DFT results

formula  symmetry  system  method  remark  result
fluorinated wurtzite ZnO(10-10), with 11.9 F per nm²  -  band of the antisymmetric Zn-F stretch of F bonded to three Zn (mixed with the skeletal bend at Zn bonded to four F and O; skeletal bend at Zn bonded to two F and two O; 12 modes per cell), 1.3 nm² cell  r²SCAN+rVV10  such values missed their lab check in r2SCAN+rVV10; less sure, as it couples to atoms that were held  harmonic vibrational frequency (intensity-weighted average) 378 cm⁻¹
otherwise hydrogen-saturated 2×1 silicon (001) surface  -  band of the rock of SiH3 bonded to Si (mixed with the motion of the slab's own bonds; 4 modes per cell) at the reacting site after the step Si2H6(g) → SiH3* + SiH3* (at the two atoms of one dimer (bare Si and bare Si)), 2.4 nm² cell  DFT (PBEsol)  the product may have lower forms  harmonic vibrational frequency (intensity-weighted average) 490 cm⁻¹
bixbyite In2O3  Ia-3  C on O's site next to C on O's site, charge +4, C1 symmetry, local vibrational mode: the 3rd highest of 6 found about its light atoms  r2SCAN meta-GGA  its lab check passed, but had no case like this; further local modes may be missing  harmonic frequency ω 981 cm⁻¹; harmonic frequency with both ¹²C atoms of the defect replaced by ¹³C 968 cm⁻¹
gaseous NCl3  -  name: nitrogen trichloride  ωB97X-D3(BJ)  -  mode 1 harmonic frequency (6 modes sorted low to high) 278 cm⁻¹; mode 2 harmonic frequency (6 modes sorted low to high) 278 cm⁻¹; mode 3 harmonic frequency (6 modes sorted low to high) 373 cm⁻¹; mode 4 harmonic frequency (6 modes sorted low to high) 568 cm⁻¹; mode 5 harmonic frequency (6 modes sorted low to high) 761 cm⁻¹; mode 6 harmonic frequency (6 modes sorted low to high) 762 cm⁻¹
α-cristobalite SiO2(101) with 4.9 single silanols per nm²  -  band of the bend of OH bonded to Si (the higher in wavenumber of 2 such; one mode per cell) at the reacting site after the step O-H* + SiH3(NiPr2) → O-SiH3* + HNiPr2, 1.6 nm² cell  rev-vdW-DF2  such values missed their lab check in r2SCAN+rVV10; the product may have lower forms; less sure, as it couples to atoms that were held  harmonic frequency ω 890 cm⁻¹
HfZrO4  Pc  Al on Zr's site next to interstitial H, polar orthorhombic phase, Hf and Zr in alternate (001) planes, charge -2, C1 symmetry, local vibrational mode: the 3rd highest of 3  r2SCAN meta-GGA  -  harmonic frequency ω 1106 cm⁻¹; harmonic frequency calculated in the 96-atom host supercell with one k-point 1124 cm⁻¹; wavenumber ν̃ in the harmonic approximation for ²H on the defect's H site 816 cm⁻¹; harmonic vibrational frequency with ¹⁸O substituted for ¹⁶O at an O site 2.28 Å from the defect H atom 1104 cm⁻¹
indium gallium zinc oxide  P2/m, No. 10  Al at the Zn position, Ga and Zn ordered in rows, charge +1, Cs symmetry, local vibrational mode: the highest of 2  HSE06 at r²SCAN's lattice  its lab check passed, but had no case like this; may lie within the host's longitudinal optical band  harmonic frequency ω 732 cm⁻¹
gaseous ZrH2F⁻  -  triplet, anion of: fluorodihydridozirconium  ωB97X-D3(BJ)  a ground state's spin is unsure  mode 1 harmonic frequency (6 modes sorted low to high) 141 cm⁻¹; mode 2 harmonic frequency (6 modes sorted low to high) 254 cm⁻¹; mode 3 harmonic frequency (6 modes sorted low to high) 447 cm⁻¹; mode 4 harmonic frequency (6 modes sorted low to high) 575 cm⁻¹; mode 5 harmonic frequency (6 modes sorted low to high) 1302 cm⁻¹; mode 6 harmonic frequency (6 modes sorted low to high) 1387 cm⁻¹
4H-carborundum  -  pair made of a C-on-Si antisite defect and F at the C position, 4H polytype, charge -1, Cs symmetry, local vibrational mode: the only one, mostly of atoms other than the defect's C and F, in a phonon gap  HSE06 at r²SCAN's lattice  its lab check passed, but had no case like this  harmonic frequency ω 733 cm⁻¹
C  Fd-3m  interstitial H, charge -1, D3d symmetry, local vibrational mode: the highest of 2  PBEsol at r²SCAN's lattice  rough, as the stretch pulls hard on its neighbours  harmonic frequency ω 2496 cm⁻¹
β-gallia  C2/m, No. 12  pair made of N at the O position and a missing O atom, charge -1, at a 4-fold site of O and a 3-fold site of O, C1 symmetry, local vibrational mode: the only one, mainly a stretch of Ga-N  r2SCAN meta-GGA  its lab check passed, but had no case like this; may lie within the host's longitudinal optical band  harmonic frequency ω 850 cm⁻¹; ν̃_harm (¹⁴N → ¹⁵N at the defect's N) 830 cm⁻¹; ω_harm (¹⁶O → ¹⁸O at a nearby O) 845 cm⁻¹
bare α-Al2O3(0001)  -  band of the Al-O stretch of O bonded to two Al and Hf (mixed with the skeletal bend at Al bonded to six O; one mode per cell) at the reacting site after the step HfCl4 → HfCl3* + Cl*, 1.4 nm² cell  rev-vdW-DF2  such values missed their lab check in r2SCAN+rVV10; the product may have lower forms; less sure, as it couples to atoms that were held  harmonic frequency ω 720 cm⁻¹
β-trisilicon tetranitride  -  interstitial H, charge +1, C3 symmetry, local vibrational mode: the 3rd highest of 3, mostly of atoms other than the defect's H, 2-fold degenerate, in a phonon gap  RPBE at r²SCAN's lattice  its lab check passed, but had no case like this; may lie within the host's longitudinal optical band  harmonic frequency ω 767 cm⁻¹
hafnon (hafnium orthosilicate)  -  pair made of a Si-on-Hf antisite defect and a missing O atom, charge +2, Cs symmetry, local vibrational mode: the highest of 5, mostly of atoms other than the defect's Si, in a phonon gap  RPBE at r²SCAN's lattice  its lab check passed, but had no case like this  harmonic vibrational frequency (96-site supercell) 821 cm⁻¹
wurtzite AlN  P63mc  Li on Al's site next to interstitial H, charge 0, Cs but nearly C3v symmetry, local vibrational mode: the only one, mainly a stretch of N-H  RPBE at r²SCAN's lattice  -  harmonic frequency ω 3506 cm⁻¹
zinc-blende SiGe  -  interstitial B, an ordered alloy, charge -1, Cs symmetry, local vibrational mode: the 4th highest of 5 found about its light atoms, in a phonon gap  r2SCAN meta-GGA  its lab check passed, but had no case like this; the defect has a further local mode, which wasn't calculated; may depend on the cell's size and k-points  harmonic frequency ω 275 cm⁻¹; ω_harm (defect B: ¹¹B → ¹⁰B) 277 cm⁻¹
gaseous RhHCl2⁻  -  doublet, anion of: dichlorohydridorhodium  ωB97X-D3(BJ)  -  mode 1 harmonic frequency (6 modes sorted low to high) 83 cm⁻¹; mode 2 harmonic frequency (6 modes sorted low to high) 121 cm⁻¹; mode 3 harmonic frequency (6 modes sorted low to high) 293 cm⁻¹; mode 4 harmonic frequency (6 modes sorted low to high) 338 cm⁻¹; mode 5 harmonic frequency (6 modes sorted low to high) 585 cm⁻¹; mode 6 harmonic frequency (6 modes sorted low to high) 2280 cm⁻¹
gaseous SbClBr  -  name: bromochloroantimony  ωB97X-D3(BJ)  -  mode 1 harmonic frequency (3 modes sorted low to high) 110 cm⁻¹; mode 2 harmonic frequency (3 modes sorted low to high) 275 cm⁻¹; mode 3 harmonic frequency (3 modes sorted low to high) 385 cm⁻¹
H-saturated Ge(100)-2×1 (two H per dimer, one on each Ge)  -  band of the N-C stretch of CH2 bonded to C and N (mixed with the N-C stretch of CH3 bonded to N; skeletal bend at Hf bonded to Ge and three N; one mode per cell) at the reacting site after the step Ge-H* + Hf(NEtMe)4 → Ge-Hf(NEtMe)3* + HNEtMe, 1.3 nm² cell  DFT (PBEsol)  the product may have lower forms  harmonic frequency ω 1166 cm⁻¹
hydroxylated (-111) face of monoclinic-phase HfO2 with singly coordinated OH at 2.3 nm⁻² and bridging OH at 2.3 nm⁻²  -  band of the bend of OH bonded to Hf (one mode per cell) at the reacting site after the step (O)2HfCl2* + H2O → (O)2HfCl(OH)* + HCl (earlier: HfCl4 binds at O-H and loses Cl as HCl, then the grafted group loses Cl as HCl to another O-H), 1.3 nm² cell  DFT (PBEsol)  such values missed their lab check in r2SCAN+rVV10; the product may have lower forms  harmonic frequency ω 689 cm⁻¹
gaseous AsOCl⁺  -  doublet, cation of: chlorooxoarsenic  ωB97X-D3(BJ)  -  mode 1 harmonic frequency (3 modes sorted low to high) 177 cm⁻¹; mode 2 harmonic frequency (3 modes sorted low to high) 497 cm⁻¹; mode 3 harmonic frequency (3 modes sorted low to high) 767 cm⁻¹
wurtzite GaN  P63mc  Si on Ga's site next to interstitial N, charge 0, Cs symmetry, local vibrational mode: the 2nd highest of 11  HSE06 at r²SCAN's lattice  -  harmonic frequency ω 971 cm⁻¹
gaseous SeBr3⁻  -  singlet, anion of: selenium tribromide  ωB97X-D3(BJ)  -  mode 1 harmonic frequency (6 modes sorted low to high) 69 cm⁻¹; mode 2 harmonic frequency (6 modes sorted low to high) 96 cm⁻¹; mode 3 harmonic frequency (6 modes sorted low to high) 100 cm⁻¹; mode 4 harmonic frequency (6 modes sorted low to high) 166 cm⁻¹; mode 5 harmonic frequency (6 modes sorted low to high) 169 cm⁻¹; mode 6 harmonic frequency (6 modes sorted low to high) 314 cm⁻¹
hydroxylated (-111)-oriented monoclinic ZrO2 surface with 4.5 × 10¹⁴ bridging OH/cm²  -  band of the umbrella of CH3 bonded to Si (3 modes per cell) at the reacting site after the step O-H* + SiMe3(NMe2) → O-SiMe3* + HNMe2, 1.3 nm² cell  r²SCAN+rVV10  such values missed their lab check in r2SCAN+rVV10; the product may have lower forms  harmonic vibrational frequency (intensity-weighted average) 1267 cm⁻¹; ν̃_harm with H replaced by ²H 1004 cm⁻¹